Relaxed structures from a DFT study of NH2 adsorbed on Ru(10-15) precovered with 1.2 chd per nm²

They can include metastable forms and reference structures, such as a clean host or a free molecule. Learned potentials proposed many of the starting structures, and made any amorphous part.

A slab (C12H18NRu100), relaxed in rev-vdW-DF2 with the first 50 atoms held:
131
Lattice="14.2115 0 0 -6.4626 11.9131 0 0 0 25" pbc="T T F"
Ru 7.378 0.919 6
Ru 6.086 3.301 6
Ru 4.793 5.684 6
Ru 3.501 8.067 6
Ru 2.208 10.449 6
Ru 0.273 0.148 6.134
Ru -1.02 2.53 6.134
Ru -2.312 4.913 6.134
Ru -3.605 7.296 6.134
Ru -4.897 9.678 6.134
Ru 4.793 1.058 6.803
Ru 3.501 3.441 6.803
Ru 2.208 5.824 6.803
Ru 0.916 8.206 6.803
Ru -0.377 10.589 6.803
Ru 11.899 0.287 6.937
Ru 10.607 2.67 6.937
Ru 9.314 5.053 6.937
Ru 8.022 7.435 6.937
Ru 6.729 9.818 6.937
Ru 2.208 1.198 7.607
Ru 0.916 3.581 7.607
Ru -0.377 5.963 7.607
Ru -1.669 8.346 7.607
Ru -2.962 10.729 7.607
Ru 9.314 0.427 7.741
Ru 8.022 2.81 7.741
Ru 6.729 5.192 7.741
Ru 5.437 7.575 7.741
Ru 4.144 9.957 7.741
Ru -0.377 1.338 8.411
Ru -1.669 3.72 8.411
Ru -2.962 6.103 8.411
Ru -4.254 8.485 8.411
Ru -5.547 10.868 8.411
Ru 6.729 0.567 8.544
Ru 5.437 2.949 8.544
Ru 4.144 5.332 8.544
Ru 2.852 7.714 8.544
Ru 1.559 10.097 8.544
Ru 11.25 1.477 9.214
Ru 9.957 3.86 9.214
Ru 8.665 6.242 9.214
Ru 7.372 8.625 9.214
Ru 6.08 11.008 9.214
Ru 4.144 0.706 9.348
Ru 2.852 3.089 9.348
Ru 1.559 5.471 9.348
Ru 0.267 7.854 9.348
Ru -1.026 10.237 9.348
Ru 8.672 1.621 10.01
Ru 7.376 4.003 10.007
Ru 6.085 6.386 10.008
Ru 4.795 8.771 10.011
Ru 3.502 11.149 10.01
Ru 1.571 0.849 10.117
Ru 0.279 3.234 10.127
Ru -1.023 5.619 10.126
Ru -2.305 7.993 10.128
Ru -3.601 10.381 10.112
Ru 6.086 1.763 10.792
Ru 4.79 4.133 10.803
Ru 3.488 6.526 10.806
Ru 2.208 8.906 10.79
Ru 0.911 11.289 10.798
Ru 13.173 0.982 10.941
Ru 11.882 3.368 10.922
Ru 9.298 8.125 10.949
Ru 8.008 10.514 10.943
Ru 10.588 5.746 10.96
Ru 3.48 1.891 11.647
Ru 2.193 4.272 11.617
Ru -0.399 9.036 11.649
Ru 10.574 1.12 11.72
Ru 9.288 3.498 11.712
Ru 7.996 5.877 11.712
Ru 0.893 6.645 11.655
Ru 6.695 8.262 11.72
Ru 5.415 10.646 11.729
Ru -1.69 11.419 11.65
Ru 0.905 2.007 12.321
Ru -0.392 4.392 12.328
Ru -1.713 6.81 12.338
Ru -2.964 9.182 12.31
Ru -4.279 11.566 12.321
Ru 7.971 1.236 12.474
Ru 6.668 3.628 12.482
Ru 5.416 6.022 12.461
Ru 4.092 8.378 12.482
Ru 2.8 10.773 12.474
Ru 12.572 2.169 13.116
Ru 11.318 4.556 13.15
Ru 8.732 9.396 13.134
Ru 7.431 11.728 13.084
Ru 5.489 1.438 13.231
Ru 9.982 7.004 13.165
Ru 1.609 8.578 13.229
Ru 0.316 10.963 13.238
Ru 4.22 3.742 13.298
Ru 2.859 6.27 13.302
H -0.084 4.741 14.399
H 7.173 6.623 14.418
N 3.4 4.931 14.803
C 11.647 2.297 15.116
H 10.913 1.489 15.179
C 11.166 3.663 15.189
C -2.135 4.761 15.21
C 9.181 6.794 15.214
C -4.682 9.273 15.196
C 8.117 9.483 15.213
C 13.044 2.033 15.251
H 2.609 4.495 15.289
C -4.161 7.916 15.255
H 6.182 8.534 15.322
H 10.11 3.812 15.433
C -0.64 4.526 15.36
C 7.674 6.953 15.351
H -3.988 10.097 15.381
H 13.322 1.01 15.54
H 4.062 5.288 15.498
H -3.114 7.794 15.549
H 7.786 10.496 15.494
H 0.78 2.894 15.602
H -2.498 5.707 15.616
H 9.578 5.845 15.58
C 7.206 8.377 15.701
C -0.278 3.111 15.83
H -0.215 5.28 16.046
H 7.323 6.251 16.128
H 7.153 8.476 16.804
H -0.38 3.074 16.934

A slab (C12H18NRu100), relaxed in rev-vdW-DF2 with the first 50 atoms held:
131
Lattice="14.2115 0 0 -6.4626 11.9131 0 0 0 25" pbc="T T F"
Ru 7.378 0.919 6
Ru 6.086 3.301 6
Ru 4.793 5.684 6
Ru 3.501 8.067 6
Ru 2.208 10.449 6
Ru 0.273 0.148 6.134
Ru -1.02 2.53 6.134
Ru -2.312 4.913 6.134
Ru -3.605 7.296 6.134
Ru -4.897 9.678 6.134
Ru 4.793 1.058 6.803
Ru 3.501 3.441 6.803
Ru 2.208 5.824 6.803
Ru 0.916 8.206 6.803
Ru -0.377 10.589 6.803
Ru 11.899 0.287 6.937
Ru 10.607 2.67 6.937
Ru 9.314 5.053 6.937
Ru 8.022 7.435 6.937
Ru 6.729 9.818 6.937
Ru 2.208 1.198 7.607
Ru 0.916 3.581 7.607
Ru -0.377 5.963 7.607
Ru -1.669 8.346 7.607
Ru -2.962 10.729 7.607
Ru 9.314 0.427 7.741
Ru 8.022 2.81 7.741
Ru 6.729 5.192 7.741
Ru 5.437 7.575 7.741
Ru 4.144 9.957 7.741
Ru -0.377 1.338 8.411
Ru -1.669 3.72 8.411
Ru -2.962 6.103 8.411
Ru -4.254 8.485 8.411
Ru -5.547 10.868 8.411
Ru 6.729 0.567 8.544
Ru 5.437 2.949 8.544
Ru 4.144 5.332 8.544
Ru 2.852 7.714 8.544
Ru 1.559 10.097 8.544
Ru 11.25 1.477 9.214
Ru 9.957 3.86 9.214
Ru 8.665 6.242 9.214
Ru 7.372 8.625 9.214
Ru 6.08 11.008 9.214
Ru 4.144 0.706 9.348
Ru 2.852 3.089 9.348
Ru 1.559 5.471 9.348
Ru 0.267 7.854 9.348
Ru -1.026 10.237 9.348
Ru 8.669 1.623 10.011
Ru 7.381 4.004 10.015
Ru 6.085 6.387 10.006
Ru 4.792 8.768 10.007
Ru 3.503 11.15 10.01
Ru 1.57 0.844 10.128
Ru 0.276 3.233 10.123
Ru -1.014 5.618 10.12
Ru -2.307 7.997 10.113
Ru -3.604 10.383 10.124
Ru 6.08 1.752 10.802
Ru 4.781 4.145 10.804
Ru 3.501 6.526 10.79
Ru 2.205 8.908 10.8
Ru 0.914 11.291 10.791
Ru 13.181 0.973 10.923
Ru 11.884 3.357 10.942
Ru 10.59 5.745 10.943
Ru 9.301 8.134 10.949
Ru 8.006 10.506 10.959
Ru 3.474 1.887 11.62
Ru -1.688 11.425 11.643
Ru 10.58 1.106 11.717
Ru 9.286 3.494 11.733
Ru 2.192 4.271 11.652
Ru 7.99 5.874 11.721
Ru 0.89 6.654 11.651
Ru 6.709 8.268 11.708
Ru -0.399 9.037 11.651
Ru 5.414 10.645 11.715
Ru 0.886 2.042 12.327
Ru -0.42 4.432 12.326
Ru -1.684 6.788 12.318
Ru -2.968 9.187 12.313
Ru -4.27 11.543 12.332
Ru 7.956 1.249 12.483
Ru 6.709 3.639 12.46
Ru 5.384 5.991 12.483
Ru 4.088 8.396 12.472
Ru 2.799 10.769 12.474
Ru 12.554 2.208 13.115
Ru 11.296 4.599 13.085
Ru 10.049 6.963 13.136
Ru 2.903 6.2 13.228
Ru 1.606 8.581 13.237
Ru 8.732 9.324 13.164
Ru 0.32 10.969 13.232
Ru 7.407 11.768 13.151
Ru 5.508 1.358 13.298
Ru 4.151 3.881 13.3
H 1.346 2.101 14.435
H 6.855 7.212 14.409
N 4.679 2.539 14.802
C 12.13 1.402 15.114
C 12.999 0.244 15.182
C 0.207 0.388 15.222
H 11.05 1.24 15.176
C 12.689 2.709 15.245
C 9.762 6.421 15.217
C -3.849 7.716 15.201
C 8.103 8.788 15.213
H 3.88 2.104 15.277
H 7.901 5.33 15.302
C 7.404 7.445 15.344
C -4.693 8.899 15.258
C 0.84 1.76 15.386
H -2.78 7.839 15.389
H 6.07 11.192 15.41
H 5.337 2.889 15.503
H 11.991 3.513 15.522
H 10.422 5.588 15.503
H 0.285 3.847 15.601
H 7.527 9.642 15.573
H -4.219 9.84 15.553
H -5.68 11.471 15.636
C 8.332 6.268 15.693
C -0.136 2.856 15.834
H 1.678 1.692 16.105
H 6.621 7.535 16.117
H 8.376 6.16 16.795
H -0.237 2.803 16.937

A slab (C12H18NRu100), relaxed in rev-vdW-DF2 with the first 50 atoms held:
131
Lattice="14.2115 0 0 -6.4626 11.9131 0 0 0 25" pbc="T T F"
Ru 7.378 0.919 6
Ru 6.086 3.301 6
Ru 4.793 5.684 6
Ru 3.501 8.067 6
Ru 2.208 10.449 6
Ru 0.273 0.148 6.134
Ru -1.02 2.53 6.134
Ru -2.312 4.913 6.134
Ru -3.605 7.296 6.134
Ru -4.897 9.678 6.134
Ru 4.793 1.058 6.803
Ru 3.501 3.441 6.803
Ru 2.208 5.824 6.803
Ru 0.916 8.206 6.803
Ru -0.377 10.589 6.803
Ru 11.899 0.287 6.937
Ru 10.607 2.67 6.937
Ru 9.314 5.053 6.937
Ru 8.022 7.435 6.937
Ru 6.729 9.818 6.937
Ru 2.208 1.198 7.607
Ru 0.916 3.581 7.607
Ru -0.377 5.963 7.607
Ru -1.669 8.346 7.607
Ru -2.962 10.729 7.607
Ru 9.314 0.427 7.741
Ru 8.022 2.81 7.741
Ru 6.729 5.192 7.741
Ru 5.437 7.575 7.741
Ru 4.144 9.957 7.741
Ru -0.377 1.338 8.411
Ru -1.669 3.72 8.411
Ru -2.962 6.103 8.411
Ru -4.254 8.485 8.411
Ru -5.547 10.868 8.411
Ru 6.729 0.567 8.544
Ru 5.437 2.949 8.544
Ru 4.144 5.332 8.544
Ru 2.852 7.714 8.544
Ru 1.559 10.097 8.544
Ru 11.25 1.477 9.214
Ru 9.957 3.86 9.214
Ru 8.665 6.242 9.214
Ru 7.372 8.625 9.214
Ru 6.08 11.008 9.214
Ru 4.144 0.706 9.348
Ru 2.852 3.089 9.348
Ru 1.559 5.471 9.348
Ru 0.267 7.854 9.348
Ru -1.026 10.237 9.348
Ru 8.666 1.621 10.009
Ru 7.378 4.005 10.006
Ru 6.088 6.39 10.011
Ru 4.796 8.764 10.011
Ru 3.501 11.151 10.009
Ru 1.568 0.851 10.124
Ru 0.271 3.237 10.128
Ru -1.012 5.611 10.128
Ru -2.31 7.996 10.109
Ru -3.597 10.383 10.119
Ru 6.076 1.761 10.803
Ru 4.793 4.141 10.793
Ru 3.496 6.523 10.799
Ru 2.206 8.91 10.791
Ru 0.911 11.283 10.804
Ru 13.174 0.984 10.923
Ru 10.595 5.747 10.948
Ru 9.301 8.131 10.942
Ru 8.004 10.511 10.94
Ru 11.874 3.364 10.961
Ru 0.895 6.653 11.648
Ru -0.396 9.043 11.647
Ru -1.689 11.418 11.617
Ru 10.574 1.112 11.716
Ru 3.485 1.886 11.652
Ru 9.288 3.495 11.713
Ru 2.177 4.266 11.656
Ru 7.994 5.881 11.718
Ru 6.708 8.264 11.73
Ru 5.402 10.651 11.719
Ru 0.892 2.009 12.334
Ru -0.417 4.427 12.334
Ru -1.671 6.797 12.312
Ru -2.982 9.192 12.314
Ru -4.266 11.534 12.32
Ru 8.002 1.255 12.459
Ru 6.678 3.611 12.483
Ru 5.383 6.012 12.474
Ru 4.095 8.384 12.475
Ru 2.789 10.777 12.483
Ru 12.606 2.176 13.149
Ru 10.025 7.017 13.132
Ru 8.723 9.346 13.084
Ru 7.399 11.697 13.117
Ru 4.201 3.821 13.231
Ru 11.28 4.626 13.166
Ru 2.895 6.194 13.236
Ru 1.613 8.585 13.232
Ru 5.434 1.499 13.297
Ru 0.346 10.886 13.3
H 1.223 2.347 14.381
H 8.497 4.234 14.435
N 5.952 0.146 14.792
C 6.467 11.847 15.117
C 12.459 1.304 15.189
C -0.832 2.395 15.201
C 10.503 4.441 15.226
C -3.396 6.924 15.191
C 9.399 7.113 15.209
H 5.727 11.045 15.179
H -1.317 11.616 15.244
C 0.66 2.147 15.343
C -2.855 5.575 15.251
H 7.478 6.134 15.324
C 7.862 11.573 15.255
H 11.406 1.462 15.442
C 8.994 4.578 15.364
H -2.715 7.758 15.374
H 6.593 0.495 15.51
H -1.804 5.47 15.533
H 9.052 8.122 15.483
H 8.13 10.548 15.547
H 2.07 0.52 15.599
H -1.185 3.346 15.603
H 10.917 3.503 15.601
C 8.504 5.997 15.704
C 1.012 0.735 15.825
H 1.101 2.903 16.017
H 8.652 3.877 16.146
H 8.448 6.102 16.806
H 0.907 0.708 16.929
